Computed values

According to RPBE, Cl segregants at the asymmetric 52.2° Σ75 (3 -4 0)/(2 -11 10) grain boundary in fcc Cu (minimum-energy arrangement found, solute density 8.34 atoms nm⁻²) (remark: not checked against measurements; the solute changed the boundary's structure) has a segregation energy from its most stable site in bulk Cu (negative if bound) (mean per solute atom) of -2.07 eV.

According to RPBE, interfacial diffusion of Mn along the Ti-terminated Cu(111)–TiN(111) coincidence boundary (4:3 coincidence cell, rotation angle 30°, TiN strained by -2.4% and -2.4%) (remark: the same calculation in r2SCAN missed its lab check; an idealized interface; may depend on the cell's width) has a segregation energy from its most stable site in bulk Cu (negative if bound) of -0.05 eV.